First-principles data

crystal  space group  case  functional  remark  direction-averaged hole mass mh (harmonic mean) [m_e]
strontium aluminum niobate (Sr2AlNbO6)  P4/mmm  under biaxial strain of -2% in the (100) plane  LDA  doubtful  1.206